DFT results

| Crystal | Symmetry | Functional | Remark | Result | experiment |
|---|---|---|---|---|---|
| tetragonal Al₂Mo₃ | P4/mbm | optB88-vdW | - | electronic density of states near the Fermi level (within about 0.2 eV) 0.836 states/eV per atom | - |
| cubic F₃Mg₃N | Pm3̄m | r²SCAN | - | cell parameter a 4.193 Å; density 3.243 g/cm³; average nearest-neighbor distance 2.096 Å | a = 4.216 Å (cubic, powder X-ray diffraction), density 3.18 g/cm³ (cubic, X-ray density, powder X-ray diffraction) |
| cubic CrFe₄Pd | F4̄3m | rVV10 | doubtful | atomic volume 12.6 A^3/atom | - |
| hexagonal AuIrO₂ | P6₃/mmc | N12 | - | C13 155.3 GPa; C33 299.4 GPa; C44 30.42 GPa; Hill-averaged Poisson ratio 0.381; polycrystalline longitudinal sound velocity 4.326 km s⁻¹; isotropic aggregate V_S 1.899 km s⁻¹ | - |